DFT results

Crystal; Symmetry; Case; Functional; Remark; Result
CuGeSiP₃; Cc; -; PBEsol; doubtful: the gap is so narrow that the bands may be inverted; direction-averaged hole mass m_h (harmonic mean) 0.380 mₑ
IrPt2Al4; C2/m; -; r2SCAN; -; E_form -0.75 eV per atom
Sc₄Ru₃Pd; P4/mmm; -; WC; -; theoretical electronic band gap 0.00 eV
Cs₂MnF₅; P4/mmm; +1% isotropic strain within the (001) plane; r2SCAN; not the ground state; maximum atom-resolved spin moment 3.303 μB